First-principles data

MoNi9Ga2 (P4/mmm); r2SCAN; bandwidth of hyperbolic dispersion: 0.00 eV; mean imaginary dielectric constant ε₂ due to interband transitions at wavelengths of 800 to 2500 nm: 66
Sr2Ni2Cu (R-3m); r²SCAN+rVV10; bandwidth of hyperbolic dispersion: 0.00 eV; mean imaginary dielectric constant ε₂ due to interband transitions at wavelengths of 800 to 2500 nm: 25
MgNi5Ga2 (I4/mmm); r2SCAN; bandwidth of hyperbolic dispersion: 0.00 eV; mean imaginary dielectric constant ε₂ due to interband transitions at wavelengths of 800 to 2500 nm: 30
Ba2Pd2Zn3 (C2/m); r2SCAN; bandwidth of hyperbolic dispersion: 0.00 eV; mean imaginary dielectric constant ε₂ due to interband transitions at wavelengths of 800 to 2500 nm: 35
ZrTa2C3 (Immm); r2SCAN; bandwidth of hyperbolic dispersion: 0.00 eV; mean imaginary dielectric constant ε₂ due to interband transitions at wavelengths of 800 to 2500 nm: 15
Au2GaSn8 (C2/m); r2SCAN; bandwidth of hyperbolic dispersion: 0.00 eV; mean imaginary dielectric constant ε₂ due to interband transitions at wavelengths of 800 to 2500 nm: 86
YPt5 (P6/mmm); r2SCAN; bandwidth of hyperbolic dispersion: 0.00 eV; mean imaginary dielectric constant ε₂ due to interband transitions at wavelengths of 800 to 2500 nm: 46
NiCu2Zn (C2/m); r2SCAN; bandwidth of hyperbolic dispersion: 0.00 eV; mean imaginary dielectric constant ε₂ due to interband transitions at wavelengths of 800 to 2500 nm: 26
La2Rh3Ga5 (Ibam); r2SCAN; bandwidth of hyperbolic dispersion: 0.00 eV; mean imaginary dielectric constant ε₂ due to interband transitions at wavelengths of 800 to 2500 nm: 37
LaPd2PtGe (I4mm); r2SCAN; bandwidth of hyperbolic dispersion: 0.00 eV; mean imaginary dielectric constant ε₂ due to interband transitions at wavelengths of 800 to 2500 nm: 37
AgGa3Al2 (C2/m); r2SCAN; bandwidth of hyperbolic dispersion: 0.00 eV; mean imaginary dielectric constant ε₂ due to interband transitions at wavelengths of 800 to 2500 nm: 115
Ti3MnCu2Al3 (P-62m); r2SCAN; bandwidth of hyperbolic dispersion: 0.00 eV; mean imaginary dielectric constant ε₂ due to interband transitions at wavelengths of 800 to 2500 nm: 31